Calculated properties

N,N'-diisopropyl-N'',N''-dimethylguanidine adsorbed on hydroxylated α-Al2O3(0001), with 15.3 bridging OH per nm², coverage 0.73 × 10¹⁴ cm⁻², molecular state by r2SCAN+rVV10 (remark: not checked against measurements) => adsorption energy (negative if bound) -1.00 eV
Si2Cl6 on dehydrated amorphous SiO2 with strained, exposed Si and 1.4 free OH/nm², coverage 0.69 × 10¹⁴ cm⁻², molecular state by HSE06-D3//r2SCAN+rVV10 (remark: the same calculation in r2SCAN+rVV10 missed its lab check; one small patch, and a learned potential made the glass; the surface is metastable, as it has a lower form; at best metastable, as a reacted form is lower in r2SCAN+rVV10) => adsorption energy (negative if bound) -0.95 eV
GeH4 over a complete fcc-hollow H adlayer on Ru(0001), coverage 0.99 × 10¹⁴ cm⁻², molecular state by r2SCAN+rVV10 (remark: not checked against measurements) => adsorption energy (negative if bound) -0.23 eV
SiH4 adsorbed on Si(111)-(1×1)-H with monolayer H termination of the top Si atoms, coverage 0.87 × 10¹⁴ cm⁻², molecular state by rev-vdW-DF2//r2SCAN+rVV10 (remark: not checked against measurements) => adsorption energy (negative if bound) -0.14 eV
TaCl5 adsorbed on the clean InP(110) surface, coverage 0.68 × 10¹⁴ cm⁻², molecular state by rev-vdW-DF2//r2SCAN+rVV10 (remark: the same calculation in r2SCAN+rVV10 missed its lab check) => adsorption energy (negative if bound) -1.56 eV
Ta(NtBu)(NEt2)3 adsorbed on amorphous HfO2 with 6.7 OH per nm², coverage 0.42 × 10¹⁴ cm⁻², molecular state by ωB97M-V//r2SCAN+rVV10 (remark: not checked against measurements; one small patch, and a learned potential made the glass; at best metastable, as a reacted form is lower in r2SCAN+rVV10) => adsorption energy (negative if bound) -1.59 eV
Si2H6 adsorbed on Mo(110) precovered with 2.9 (CH3)3CN per nm², 1.75 nm² cell by RPBE//rev-vdW-DF2 (remark: the same calculation in rev-vdW-DF2 missed its lab check on clean surfaces; it may split as it lands) => adsorption energy (negative if bound) 0.24 eV
(benzene)(1,3-cyclohexadiene)ruthenium adsorbed on β-Si3N4(0001) with 6.0 NH2 and 6.0 NH per nm², coverage 0.67 × 10¹⁴ cm⁻², molecular state by RPBE-D3//r2SCAN+rVV10 (remark: not checked against measurements) => adsorption energy (negative if bound) -0.68 eV